Computed values

Crystal & System & Method & Remark & Result \\
\hline
clean Ge(001)-2×1 & neutral Te atom on Ge's site, 1.28 nm² cell & HSE06-D3(BJ)//r2SCAN+rVV10 & r2SCAN+rVV10 missed its lab check; includes a rearrangement of the surface; may include the trapping of the dopant's carrier & layer-9-to-top-layer segregation energy, negative values favour segregation -3.40 eV \\
hydrogen-passivated silicon (001) 2×1 surface at +1.5% strain parallel to the surface & neutral N atom on Si's site, 2.44 nm² simulation cell & r2SCAN+rVV10 & this method missed its lab check; includes a rearrangement of the surface & layer-9-to-top-layer segregation energy, negative values favour segregation -0.85 eV; third-layer segregation energy between the dimer rows, referenced to the ninth layer, negative if favourable 0.28 eV; third-layer segregation energy under a dimer row, referenced to the ninth layer, negative if favourable -0.61 eV; segregation energy from the ninth to the fourth atomic layer (between the dimer rows), negative if favourable 0.21 eV; segregation energy to the 4th atomic layer from the 9th, under a dimer row (negative = energetically favored) -0.28 eV; segregation energy from the ninth to the sixth atomic layer, negative if favourable 0.01 eV \\